Computed values

| crystal | space group | system | functional | remark | result |
|---|---|---|---|---|---|
| monoclinic NaOH | - | Sr on the Na site, 1 out of 16 | r2SCAN meta-GGA | doubtful | unit-cell edge length c 6.101 angstrom; relative change in mean atomic volume 9.988 % |
| Ti<sub>4</sub>PdPt<sub>3</sub>SnSi<sub>3</sub> | #160 | - | r2SCAN meta-GGA | - | E<sub>form</sub> -0.93 eV atom⁻¹ |